Computed values

According to harmonic transition-state theory on optB88-vdW//rev-vdW-DF2, the reaction Zr(N(CH3)2)(Cp)* → Zr(N(CH3)2)* + (Cp)* on Si-terminated ZrSi2(021) (axes c < a < b) (remark: the same calculation in rev-vdW-DF2 missed its lab check on barriers; the barrier may be too low, as DFT didn't follow the whole path; a much lower path may exist) has a log10 of the forward rate constant in s⁻¹ (200 °C) of -3.6, a log10 of the forward rate constant in s⁻¹ (300 °C) of -0.4, a log10 of the forward rate constant in s⁻¹ (400 °C) of 1.9 and a log10 of the backward rate constant in s⁻¹ (300 °C, per site at unit coverages) of 6.8.

According to DFT-r2SCAN, a Ga atom (bonded to 4 O; 2.89 Å from the defect) at an O vacancy (charge +2; the missing O was bonded to 1 In, 1 Ga and 2 Zn; nearest metals Zn at 2.3 Å, In at 2.7 Å, Zn at 2.7 Å, Ga at 2.9 Å and Ga at 3.3 Å) in amorphous In-Ga-Zn oxide (In:Ga:Zn = 3:1:2) (remark: not checked against measurements; a learned potential made the glass; without the cell's charged background, about 0.2 eV higher per unit of positive charge; with the core hole its sign may differ) has an initial-state Ga 1s binding-energy shift (relative to its element's mean in the defect-free film) of 0.12 eV and an initial-state Ga 1s binding-energy shift (relative to the same atom without the defect) of -0.09 eV.

At the HSE06 on r2SCAN geometries level, an O atom (bonded to 4 In; 3.48 Å from the defect) at interstitial H (charge -1; as a hydroxyl; nearest metals In at 2.3 Å, In at 2.6 Å, In at 2.7 Å, In at 2.8 Å and In at 3.0 Å) in a-In2O3 (remark: such values missed their lab check; a learned potential made the glass; it may ionize in a larger cell; metals trap two of the electrons, and in HSE06 such forms are almost never as stable as charge +1; includes a lasting rearrangement of the glass) shows a quadrupole coupling C_Q of ¹⁷O of -1.26 MHz.

According to DFT-r2SCAN, P at the Mo(110)/TiN(111) coincidence interface with N-terminated TiN (interfacial solute density of one atom per 0.98 nm², 14:13 surface cells in coincidence at 0.8°, TiN side strained by 0.2% and -2.7%) (remark: not checked against measurements; an idealized interface, with no sites tried inside the TiN; the fracture surfaces are metastable) has a free-surface segregation energy from a substitutional site in bulk Mo (negative if bound) (solute on the Mo fracture surface) of -2.48 eV.

According to ωB97M-V/SMD//B3LYP-D4, hydrolytic cleavage of the germanium–silicon bond of the SiGe model compound GeH2(SiH3)-SiH3 by H3O⁺ in aqueous acid (3 extra explicit H2O, [etchant] = 1 M, direct route, no adduct) (remark: this method missed its lab check; ωB97M-V's barriers for Ge and SiGe are far above those from measured etch rates) has a gas-phase electronic part of the Gibbs energy barrier at 25 °C of 135.1 kJ/mol, a continuum solvation part of the Gibbs energy barrier at 25 °C of 17.8 kJ/mol, a zero-point part of the Gibbs energy barrier at 25 °C of -2.3 kJ/mol, a thermal enthalpy part of the Gibbs energy barrier at 25 °C of -1.5 kJ/mol and an entropic (-TΔS) part of the Gibbs energy barrier at 25 °C of 55.8 kJ/mol.

At the B3LYP-D4/C-PCM level, the first transition state in the aqueous cleavage of the In-O bond of [In(OH)3-OSi(OH)3]⁻ (a cluster model of a silicate of In) by HCl (3 further explicit waters, etchant at 1 mol/L, its parts already together, a path on which the metal first binds the new group; at this point: In-Cl forms) shows a In-O distance (bond to the leaving group) of 2.098 Å, a magnitude of the imaginary frequency of 64 cm-1, a In-Cl distance (forming bond) of 3.223 Å and an angle between the forming bond and the bond to the leaving group of 80 degrees.

At the HISS level, a near-interface N DB (backed by 2 Si) in the SiO2/Si3N4 stack (depth in a-Si3N4 = 4.4 Å, relative to interface 1) (remark: one site in one model; the glass itself may hold the carrier; the same calculation in HSE06 missed its lab check) shows a transition level above valence band of amorphous Si3N4 (+1/0) of 0.43 eV.

At the ωB97X-D3(BJ) level, gaseous Si(OH)3(OEt) (name: ethoxytrihydroxysilane) shows a shortest Si-O distance (center to ligand) of 1.626 Å, a longest Si-O distance (center to ligand) of 1.637 Å, a smallest O-Si-O angle of 106 degrees and a largest O-Si-O angle of 116 degrees.

According to a collision-limit estimate on ωB97M-V//PBE0-D3(BJ), the gas-phase reaction [Mg(SiMe3)2]2 → 2 Mg(SiMe3)2 (remark: not checked against measurements) has a log10 of an upper bound on the high-pressure rate constant in s⁻¹ (200 °C) of 11.5 and a log10 of an upper bound on the high-pressure rate constant in s⁻¹ (300 °C) of 12.9.

According to r2SCAN + T-matrix and Boltzmann transport, Cd_C in β-carborundum (net charge: +1, unpaired electrons: 3, free-carrier scattering omitted) (remark: this method missed its lab check on dopants that give free carriers; the defect's scattering is probably a little low; leaves out scattering by the defect's spin or reorientation; may not be converged in the phonon mesh) has a threshold defect concentration (lowering the lattice thermal conductivity at 300 K by 10%) of 3.6e+18 cm⁻³ and a threshold defect concentration (lowering the lattice thermal conductivity at 300 K by 50%) of 4.9e+19 cm⁻³.

At the transition-state theory on optB88-vdW//r2SCAN+rVV10 level, the reaction O-[C5H13O2Si]* + HfCl4 → O-HfCl3* + [C5H13O2Si]Cl at a full inhibitor layer of trimethoxy(propyl)silane (bound by Si(nPr)(OMe)3 + H* → SiC5H13O2* + CH4O; 2.8 per nm²) on amorphous SiO2 with 4.1 OH per nm² (1.45 nm² cell, gas at 10 Pa) (remark: not checked against measurements; one patch of a glass that a learned potential made; the slab has a lower form; with estimated vibrations) shows a log10 of the net rate per site in s⁻¹, ignoring competing reactions (150 °C) of -23.0, a log10 of the net rate per site in s⁻¹, ignoring competing reactions (250 °C) of -19.0 and a log10 of the net rate per site in s⁻¹, ignoring competing reactions (350 °C) of -16.2.

At the DFT-r2SCAN level, Si_Al in corundum (aluminum(III) oxide) (ground-state structure at each charge state q) (remark: not checked against measurements) shows a lowest principal value of the elastic dipole (positive if it expands the crystal) (charge +1, Fermi level at the valence band top) of -7.0 eV, a middle principal value of the elastic dipole (positive if it expands the crystal) (charge +1, Fermi level at the valence band top) of -7.0 eV and a highest principal value of the elastic dipole (positive if it expands the crystal) (charge +1, Fermi level at the valence band top) of 1.9 eV.